First-principles data

Re(O)H → ReO + H (gas phase) was studied in r2SCAN-D4//ωB97X-D3(BJ) (remark: not checked against measurements; a ground state's spin is unsure; lacks the spin-orbit correction), where its bond dissociation energy at 0 K equals 3.24 eV.
Within PBE0-D3(BJ)//ωB97X-D3(BJ), the reaction Ta(NH₂)(g) → Ta(g) + NH₂(g) (remark: not checked against measurements; an atom's spin-orbit lowering may be too small) is found to have a bond dissociation energy at 0 K of 3.98 eV.
BH(PH₃)(g) dissociating to BH(g) and PH₃(g) was studied in CCSD(T)//ωB97X-D3(BJ) (remark: not checked against measurements), where its bond dissociation energy at 0 K equals 0.67 eV.
Within r2SCAN-D4//ωB97X-D3(BJ), the gas-phase dissociation Co(tmeda) → Co + tmeda (tmeda: tetramethylethylenediamine) (remark: not checked against measurements; a ground state's spin is unsure) is found to have a bond dissociation energy at 0 K of 1.18 eV.
MnI(CO)₂(g) dissociating to MnI(CO)(g) and CO(g) was studied in PBE0-D3(BJ)//ωB97X-D3(BJ) (remark: not checked against measurements), where its bond dissociation energy at 0 K equals 0.77 eV.
Within r2SCAN-D4//ωB97X-D3(BJ), Co(SiCl₃)(CO)₂(g) dissociating to Co(SiCl₃)(CO)(g) and CO(g) (remark: not checked against measurements; a ground state's spin is unsure) is found to have a bond dissociation energy at 0 K of 1.37 eV.
Within B2GP-PLYP-D3(BJ)//ωB97X-D3(BJ), the gas-phase dissociation FeCpH(CO)2 → FeCp(CO)2 + H (remark: not checked against measurements; spin-contaminated) is found to have a bond dissociation energy at 0 K of 3.05 eV.
the gas-phase dissociation Si(OH)(OtBu) → Si(OH) + OtBu was studied in CCSD(T)//ωB97X-D3(BJ) (remark: not checked against measurements), where its bond dissociation energy at 0 K equals 4.93 eV.
TaCl₄(OSiH₃) → TaCl₃(OSiH₃) + Cl (gas phase) was studied in r2SCAN-D4//ωB97X-D3(BJ) (remark: not checked against measurements), where its bond dissociation energy at 0 K equals 3.99 eV.
Within r2SCAN-D4//ωB97X-D3(BJ), the gas-phase dissociation SnHEt → SnH + C2H5 (remark: not checked against measurements) is found to have a bond dissociation energy at 0 K of 1.89 eV.
Within B2GP-PLYP-D3(BJ)//ωB97X-D3(BJ), SiCl₃(O₂CH)(g) dissociating to SiCl₃(g) and O₂CH(g) (remark: not checked against measurements) is found to have a bond dissociation energy at 0 K of 5.15 eV.
the gas-phase dissociation AlMe(NH2) → AlMe + NH2 was studied in r2SCAN-D4//ωB97X-D3(BJ) (remark: not checked against measurements), where its bond dissociation energy at 0 K equals 3.14 eV.
Within B2GP-PLYP-D3(BJ)//ωB97X-D3(BJ), the gas-phase dissociation In(Me-amd) → In + Me-amd (Me-amd: N,N'-dimethylacetamidinato) (remark: not checked against measurements) is found to have a bond dissociation energy at 0 K of 3.42 eV.
the gas-phase dissociation HfF4(thf) → HfF3(thf) + F (thf: tetrahydrofuran) was studied in ωB97M-V//ωB97X-D3(BJ) (remark: not checked against measurements), where its bond dissociation energy at 0 K equals 7.04 eV.
the gas-phase dissociation AlEt → Al + C2H5 was studied in B2GP-PLYP-D3(BJ)//ωB97X-D3(BJ) (remark: not checked against measurements), where its bond dissociation energy at 0 K equals 2.70 eV.
Within B2GP-PLYP-D3(BJ)//ωB97X-D3(BJ), the gas-phase dissociation AlMe2(NEt2) → AlMe2 + NEt2 (remark: not checked against measurements) is found to have a bond dissociation energy at 0 K of 4.04 eV.
BiH₃ → BiH₂ + H (gas phase) was studied in CCSD(T)//ωB97X-D3(BJ) (remark: not checked against measurements), where its bond dissociation energy at 0 K equals 2.45 eV.
HfOBr → HfO + Br (gas phase) was studied in ωB97M-V//ωB97X-D3(BJ) (remark: not checked against measurements), where its bond dissociation energy at 0 K equals 3.43 eV.
the gas-phase dissociation WOCl4(NCMe) → WOCl3(NCMe) + Cl (NCMe: acetonitrile) was studied in ωB97M-V//ωB97X-D3(BJ) (remark: not checked against measurements), where its bond dissociation energy at 0 K equals 2.38 eV.
RuO₂H → RuO₂ + H (gas phase) was studied in ωB97M-V//ωB97X-D3(BJ) (remark: not checked against measurements), where its bond dissociation energy at 0 K equals 2.44 eV.
Within CCSD(T)//ωB97X-D3(BJ), the gas-phase dissociation CH2(SiCl3)2 → SiCl3CHSiCl3 + H (parent molecule: bis(trichlorosilyl)methane) (remark: not checked against measurements) is found to have a bond dissociation energy at 0 K of 4.27 eV.
CH₂FCl → CH₂Cl + F (gas phase) was studied in B2GP-PLYP-D3(BJ)//ωB97X-D3(BJ) (remark: not checked against measurements), where its bond dissociation energy at 0 K equals 4.59 eV.
Within B2GP-PLYP-D3(BJ)//ωB97X-D3(BJ), the gas-phase dissociation TiCl3(NC4H8) → TiCl3 + NC4H8 (ligand: pyrrolidino) (remark: not checked against measurements) is found to have a bond dissociation energy at 0 K of 3.43 eV.
Within CCSD(T)//ωB97X-D3(BJ), the gas-phase dissociation AlHEt → AlH + C2H5 (remark: not checked against measurements) is found to have a bond dissociation energy at 0 K of 1.68 eV.
the gas-phase dissociation CClBrI → CClBr + I was studied in CCSD(T)//ωB97X-D3(BJ) (remark: not checked against measurements), where its bond dissociation energy at 0 K equals 1.58 eV.
Within r2SCAN-D4//ωB97X-D3(BJ), the reaction Pt(OAc)(g) → Pt(g) + OAc(g) (remark: not checked against measurements; a ground state's spin is unsure) is found to have a bond dissociation energy at 0 K of 2.91 eV.
Within r2SCAN-D4//ωB97X-D3(BJ), CFClI₂ → CFI₂ + Cl (gas phase) (remark: not checked against measurements) is found to have a bond dissociation energy at 0 K of 2.94 eV.
the gas-phase dissociation Ru(CO)4(CNMe) → Ru(CO)3(CNMe) + CO (CNMe: methyl isocyanide) was studied in ωB97M-V//ωB97X-D3(BJ) (remark: not checked against measurements), where its bond dissociation energy at 0 K equals 1.29 eV.
the gas-phase dissociation ZrF2(OH)2 → ZrF(OH)2 + F was studied in PBE0-D3(BJ)//ωB97X-D3(BJ) (remark: not checked against measurements), where its bond dissociation energy at 0 K equals 6.56 eV.
Within ωB97M-V//ωB97X-D3(BJ), the gas-phase dissociation AlH(OMe) → AlH + OCH3 (remark: not checked against measurements) is found to have a bond dissociation energy at 0 K of 3.23 eV.
Within B2GP-PLYP-D3(BJ)//ωB97X-D3(BJ), the gas-phase dissociation Ge(SiMe3)Cl3 → Ge(SiMe3)Cl2 + Cl (remark: not checked against measurements) is found to have a bond dissociation energy at 0 K of 3.90 eV.
CF₃OCHF₂ → CF₃OCHF + F (gas phase) (parent molecule: difluoromethyl trifluoromethyl ether) was studied in CCSD(T)//ωB97X-D3(BJ) (remark: not checked against measurements), where its bond dissociation energy at 0 K equals 5.28 eV.